{"formula": "lithium calcium tantalum oxide LiCa2Ta3O10", "sg": "I-4m2, no. 119", "xc": "r2SCAN meta-GGA", "energy of formation [eV/atom]": -3.13}